{"formula": "Fe", "sg": "Im-3m", "case": "interstitial N, ferromagnetic, most stable site, N next to 6 Fe, N taken from NH3 with release of H2", "xc": "RPBE", "remark": "this method missed its lab check on heats of solution", "solution energy without ZPE correction [eV]": 1.14, "zero-point-corrected energy of solution ΔE_sol [eV]": 0.73}
{"formula": "amorphous phase of InGaZnO4 (3 K/ps quench)", "case": "O atom (bonded to 2 In and 2 Ga; 2.80 Å from the defect) at interstitial H (charge +1; as a hydroxyl; nearest metals Zn at 2.4 Å, In at 2.6 Å, In at 2.7 Å, In at 2.8 Å and In at 2.8 Å)", "xc": "HSE06 on r²SCAN geometries", "remark": "such values missed their lab check; a learned potential made the glass", "¹⁷O quadrupole coupling constant (C_Q) [MHz]": -1.54}
{"formula": "the reaction CF2* → CF* + F* on Ir(211)", "xc": "rev-vdW-DF2", "remark": "not checked against measurements", "ΔE of reaction with adsorbates at infinite separation [eV]": -0.61}
{"formula": "amorphous SiO2 with 4.1 OH per nm²", "case": "reaction O-H* + AlMe3 → O-AlMe2* + CH4 (AlMe3 = trimethylaluminium) at a full inhibitor layer of (dimethylamino)trimethylsilane (bound by SiMe3(NMe2) + H* → SiC3H9* + C2H7N; 2.8 per nm²), less one molecule per cell,, 1.45 nm² cell, gas at 10 Pa", "xc": "transition-state theory on ωB97M-V//r²SCAN+rVV10", "remark": "not checked against measurements; one patch of a glass that a learned potential made; the slab has a lower form; with estimated vibrations", "Arrhenius activation energy Ea with the adsorbed state as initial state, T = 250 °C [eV]": 0.70, "log10 of the rate constant from the adsorbed state in s⁻¹ at 250 °C": 6.4, "common logarithm of the rate coefficient for the reverse process (per second) at 250 °C": -12.5, "Arrhenius-form activation energy for release of the gaseous product from the surface at 250 °C [eV]": 0.10, "log10 of the desorption rate constant of the gaseous product in s⁻¹ at 250 °C": 11.9, "log10 γ (γ = reaction probability per collision) at 250 °C": -3.9}
{"formula": "V_O defect in the TiN(001)–m-HfO2(010)–TiN(001) sandwich", "case": "within the monoclinic HfO2 layer, d = 9.9 Å from the electrode's outermost plane, interface 2, 3 Hf neighbours, 9.4×10¹³ cm^-2", "xc": "r2SCAN meta-GGA", "remark": "one site in one model; not checked against measurements", "formation energy with the electron reservoir at the electrode Fermi level and O2 molecules as the atomic reservoir [eV]": 6.80, "scavenging energy to move this site's O into the electrode (negative if favourable), on an inner site of the electrode's N, which is pushed towards the interface or into it [eV]": 6.89, "scavenging energy for moving this site's O into an existing N vacancy in the electrode (negative = favourable) [eV]": 2.23, "ΔE for O transfer from this site to the nearest interface (negative = exothermic) [eV]": 0.92}
{"formula": "diamond cubic Si", "case": "substitutional Be impurity (Be_Si)", "xc": "r2SCAN meta-GGA", "remark": "may be far off, from a poor partition", "QTAIM charge of the Be atom with the defect in the -1 charge state [e]": 1.46, "QTAIM charge of the Be atom with the defect in the -2 charge state [e]": 1.47}
{"formula": "hydroxyl-covered α-Al2O3(0001) surface bearing 15.3 bridging OH groups nm⁻²", "case": "reaction O-H* + (O)2Hf(NEtMe)2* → (O)3Hf(NEtMe)* + HNEtMe (later ligand exchange; following O-H* + Hf(NEtMe)4 → O-Hf(NEtMe)3* + HNEtMe and then O-H* + O-Hf(NEtMe)3* → (O)2Hf(NEtMe)2* + HNEtMe; the grafted Hf is bonded to two O and one OH of the surface), slab model with a 1.37 nm² lateral cell", "xc": "rev-vdW-DF2//r²SCAN+rVV10", "remark": "not checked against measurements", "energy change of reaction, final state = separated products [eV]": 0.03, "ΔEr to the adsorbed product state, prior to desorption [eV]": -0.88, "desorption energy of the gaseous product [eV]": 0.92}
{"formula": "hydroxylated monoclinic HfO2(-111), with 2.3 terminal OH and 2.3 bridging OH per nm²", "case": "surface Hf atom (bonded to 6 O, and to Cl of the adsorbate; 1.8 Å below the adsorbate-free surface's top heavy atom; one of 3 alike) beside reacted ZrCl4 (split into Cl3Zr (on Hf and O) and Cl (on Hf)), coverage 0.76 per nm²", "xc": "HSE06 ΔSCF on r²SCAN+rVV10 geometries", "remark": "its lab check passed, but had no case like this; its calibration, in a metal, may not carry over; other products may be lower; less sure for a transition metal in a compound", "Hf 4f7/2 XPS binding energy referred to the vacuum level of the surface before adsorption and calibrated to a single measured peak [eV]": 21.41}
{"formula": "amorphous mixed oxide of indium, gallium and zinc in the atomic proportions 2:1:2", "case": "O atom (bonded to 2 In and 1 Zn; 3.95 Å from the defect) at an O vacancy holding two H (charge +2; as one H on metal and a hydroxyl; the missing O was bonded to 1 In, 1 Ga and 2 Zn; nearest metals Zn at 1.8 Å, Zn at 2.0 Å, Ga at 2.2 Å, In at 2.9 Å and Zn at 3.3 Å)", "xc": "r2SCAN meta-GGA", "remark": "such values missed their lab check; a learned potential made the glass", "¹⁷O quadrupole coupling constant (C_Q) [MHz]": 4.18, "EFG asymmetry parameter η": 0.84}
{"formula": "a 3-atom In cluster on Cu(100)", "case": "lowest form found, unreacted with the surface", "xc": "r²SCAN+rVV10", "remark": "this method missed its lab check", "per-atom dissociation energy of the supported cluster into isolated adatoms [eV]": 0.02, "reaction energy for cluster(N) → cluster(N−1) + isolated adatom, all adsorbed [eV]": 0.03, "E_bind per atom, free-atom reference (positive = stable) [eV]": 3.15}
{"formula": "HF adsorbed on bare tetragonal SrTiO3(001) with SrO termination", "case": "coverage 0.83 per nm², reacted: split into F (on Sr) and H (on O), 1 F-H bond opened", "xc": "r²SCAN+rVV10", "remark": "the real surface's reconstruction is left out", "net Bader charge on the adsorbate's original atoms [e]": -0.24, "adsorption-induced change in vacuum level, ΔE_vac [eV]": 0.56}
{"formula": "polar Pca2₁ phase of Hf0.5Zr0.5O2 with 6.25 cat.% Al and compensating vacancies on 1.56% of O sites", "case": "(001) film, -2% biaxial strain, Hf15Zr15Al2O63 SQS cell, homogeneous polarization switching via the tetragonal phase", "xc": "DFT (PBEsol)", "remark": "not checked against measurements", "polarization switching barrier [meV per formula unit]": 55.6, "energy of the switched state referenced to the as-built state, dopants staying on the same sites [meV per formula unit]": 39.2, "½ΔP on switching, c-axis component [μC/cm²]": 52.1}
{"formula": "gas-phase dissociation IrCp(CNMe)⁻ → IrCp + CNMe⁻ (as loosely held pieces)", "case": "CNMe: methyl isocyanide", "xc": "ωB97M-V//ωB97X-D3(BJ)", "remark": "not checked against measurements", "energy change on dissociation at 0 K [eV]": 4.30}
{"formula": "clean TiN(100) vs. a-SiO2 with 4.1 OH/nm²", "case": "initial uptake of bis(cyclopentadienyl)ruthenium after the inhibitor trimethoxy(propyl)silane (100 Pa; a full layer wherever it stays), at 10 Pa precursor", "xc": "transition-state theory on rev-vdW-DF2//r²SCAN+rVV10 (no better than guessing on published processes)", "remark": "this method missed its lab check on sticking probabilities; first steps on ideal surfaces, not a film's selectivity; one patch of a glass that a learned potential made; the limits are for a further step that takes 1 s or no time; the slab has a lower form; this approach missed its lab check on selectivity; uptake on TiN(100) may be too high", "lower bound on log₁₀(r_TiN(100)/r_SiO2) at 150 °C": 5.2, "lower bound on log₁₀(r_TiN(100)/r_SiO2) at 250 °C": 3.4, "lower bound on log₁₀(r_TiN(100)/r_SiO2) at 350 °C": 2.3, "log10 of the TiN(100)/SiO2 uptake rate ratio, upper limit, at 150 °C": 10.3, "log10 of the TiN(100)/SiO2 uptake rate ratio, upper limit, at 250 °C": 7.5, "log10 of the TiN(100)/SiO2 uptake rate ratio, upper limit, at 350 °C": 5.7}
{"formula": "(10-14) facet of MnCl2", "case": "reaction Mn(acac)* + Cl* + Hacac(g) → Mn(acac)2* + HCl(g) at a top Mn atom (originally bonded to 5 Cl), periodic surface cell, 1.58 nm² in area", "xc": "rev-vdW-DF2//r²SCAN+rVV10", "remark": "not checked against measurements", "reaction energy of the ligand's uptake [eV]": 0.15}
{"formula": "MoSi2", "sg": "I4/mmm", "case": "C11b structure, in compression along [110], other stresses relaxed", "xc": "r2SCAN meta-GGA", "remark": "past the first instability in r2SCAN", "smallest eigenvalue ρv² of the acoustic tensor under 16% compressive strain [GPa]": 75.0}
{"formula": "amorphous In-Ga-Zn oxide (In:Ga:Zn = 1:3:6)", "case": "O atom (neighbours Ga at 1.79 Å (which has 3 O), Ga at 1.83 Å (4 O), Zn at 2.10 Å (5 O); 3.11 Å from the defect) at an O vacancy (charge +1; the missing O was bonded to 1 Ga and 3 Zn; nearest metals Zn at 2.1 Å, Zn at 2.2 Å, Zn at 2.5 Å, Ga at 2.5 Å and Ga at 3.1 Å)", "xc": "r2SCAN meta-GGA", "remark": "a learned potential made the glass; this form is never the stable one in HSE06", "Ns↑ − Ns↓ in the atom's PAW sphere [electrons]": 0.005, "p-orbital spin population in the atom's PAW sphere [electrons]": 0.065}
{"formula": "3C-SiC", "case": "vacancy-B pair (v_C–B_C), lowest-energy configuration for each charge state", "xc": "DD-r²SCAN", "remark": "not checked against measurements", "P_min (q = 0), lowest principal value of the elastic dipole tensor Pij (P > 0 for expansion) [eV]": -0.8, "P2 (q = 0), elastic dipole tensor eigenvalue with P1 ≤ P2 ≤ P3 (positive for expansion) [eV]": 1.4, "largest eigenvalue of the defect force-dipole tensor at charge 0 (positive when the defect expands the lattice) [eV]": 14.4}
{"formula": "reaction Mo(EtCp)2* + O* → Mo(cyclo[C(CHCH3)CHCHCHCH])(EtCp)* + OH* on Mo(110)", "xc": "RPBE//rev-vdW-DF2", "remark": "the barrier may be too low, as DFT didn't follow the whole path", "ETS − EIS, with the reactants adsorbed separately as the initial state [eV]": 2.21}
{"formula": "fluorinated hexagonal wurtzite (P6_3mc) ZnO(10-10) with 11.9 F/nm²", "case": "reaction Zn(CF3COO)* + F* → Zn vacancy + ZnF(CF3COO)(g) at a top Zn atom (originally bonded to 4 F and 1 O), periodic surface cell, 1.34 nm² in area", "xc": "rev-vdW-DF2//r²SCAN+rVV10", "remark": "not checked against measurements; the surface is metastable, as it has a lower form", "E_des of the etch product [eV]": 2.28}
{"formula": "gaseous CoMe", "case": "name: methylcobalt", "xc": "ωB97M-V//ωB97X-D3(BJ)", "cobalt 4s content of the orbital vacated by vertical electron removal [%]": 47, "cobalt 3d content of the orbital vacated by vertical electron removal [%]": 47, "carbon 2p content of the orbital vacated by vertical electron removal [%]": 5, "RMS radius of the vertically ionized orbital [Å]": 1.4}
{"formula": "gaseous SiO", "case": "name: silicon monoxide", "xc": "B2GP-PLYP-D3(BJ)//ωB97X-D3(BJ)", "remark": "not checked against measurements; more diffuse functions might bind the anion more", "adiabatic electron affinity [eV]": 0.05, "VDE of the anion [eV]": 0.07}
{"formula": "chlorine substituting for oxygen in amorphous Ga2O3", "case": "relative to half a molecule each of Cl2 and O2, electron chemical potential at the CBM, O site originally bonded to Ga at 1.79, 1.86 and 1.98 Å", "xc": "r2SCAN meta-GGA", "remark": "a learned potential made the glass; not checked against measurements; one site in one model; the ion has left its site, so it's more like an interstitial near a neutral vacancy; includes a lasting rearrangement of the glass", "formation energy in charge state -1 [eV]": 3.15}
{"formula": "gas-phase dissociative ionization e⁻ + HfCl4(PMe3) → HfCl4⁺ + PMe3 + 2 e⁻", "xc": "PBE0-D3(BJ)//ωB97X-D3(BJ)", "remark": "not checked against measurements", "thermochemical threshold at 0 K [eV]": 12.36}
{"formula": "m-ZrO2(-111) fluorinated to 18.0 F per nm²", "case": "reaction ZrH4* → Zr vacancy + ZrH4(g) at a top Zr atom (originally bonded to already come out onto the surface, 6.4 Å from its site, and has 6 F), after surface restructuring, in a cell of 1.33 nm²", "xc": "HSE06-D3(BJ)//r²SCAN+rVV10", "remark": "not checked against measurements; includes a rearrangement of the surface; the surface has many rebuilt forms, and lower ones may exist; the surface is metastable, as it has a lower form", "E_des of the etch product [eV]": 4.44}
{"formula": "TiC", "sg": "No. 225", "case": "random substitution of carbon by hydrogen, 6% of C sites, equivalent to 2.9 per 100 total lattice sites", "xc": "DFT (PBEsol)", "density of states at the Fermi level [states/(eV atom)]": 0.19}
{"formula": "gas-phase dissociative ionization e⁻ + GeH3(vinyl) → GeH2(vinyl)⁺ + H + 2 e⁻", "xc": "PBE0-D3(BJ)//ωB97X-D3(BJ)", "remark": "not checked against measurements", "thermochemical threshold at 0 K [eV]": 10.52}
{"formula": "beta-Si3N4", "case": "P-B pair (P_Si–B_Si), charge +1, spin 1/2, about C1 symmetry, nucleus: Si with 4 N at 1.72 to 1.82 Å, 1.82 Å from the atom with the most spin", "xc": "r²SCAN on HSE06 geometries", "spin-up minus spin-down electron count in the atom's Voronoi cell [electrons]": -0.003}
{"formula": "amorphous mixed oxide of indium, gallium and zinc in the atomic proportions 5:1:3", "case": "O atom (bonded to 2 In, 1 Ga and 1 Zn; 2.27 Å from the defect) at interstitial H (charge +1; as a hydroxyl; nearest metals In at 2.3 Å, In at 2.5 Å, In at 2.6 Å, Ga at 2.6 Å and In at 3.2 Å)", "xc": "HSE06 on r²SCAN geometries", "remark": "such values missed their lab check; a learned potential made the glass", "¹⁷O quadrupole coupling constant (C_Q) [MHz]": -3.83}
{"formula": "water-solvated [WO(C6H4O2)(C6H5O2)(OH)] complex", "case": "distorted octahedral, singlet, ligand bound by 3 phenolic O and 1 phenolic OH, protonated at coordinated phenolic O; ligand, in any protonation state: catecholate", "xc": "B3LYP-D4/C-PCM with no outer waters", "shortest bond length from W to the ligand's phenolic O [Å]": 1.923, "longest bond length from W to the ligand's phenolic O [Å]": 1.983, "bond length from W to the ligand's phenolic OH [Å]": 2.445, "W–O(oxido) bond length [Å]": 1.715, "W–O(hydroxide) bond distance [Å]": 1.899}
{"formula": "a shorted capacitor of wurtzite GaN (0001) between N-ended ZrN(111) electrodes", "case": "8 cation planes thick, rock-salt ZrN strained to fit the film, abrupt single-domain model", "xc": "PBEsol with a finer k-mesh on r²SCAN+rVV10 geometries", "remark": "the same calculation in r2SCAN+rVV10 missed its lab check; carriers spilled into the film in r2SCAN+rVV10, so barriers and fields reflect a pinned band edge, not the interface; includes any change in the interface's bonding", "n-type Schottky barrier for P away from the electrode relative to P toward it [eV]": -1.09}
{"formula": "La-doped wurtzite Ga0.75Sc0.25N with La on 2.08% of cation sites", "case": "zero stress, single Ga35Sc12LaN48 SQS, homogeneous polarization switching via the nonpolar h-BN-like phase", "xc": "DFT (PBEsol)", "remark": "not checked against measurements", "polarization switching barrier [meV per formula unit]": 248.0, "energy of the switched state referenced to the as-built state, dopants staying on the same sites [meV per formula unit]": 6.1, "½ΔP on switching, c-axis component [μC/cm²]": 120.0}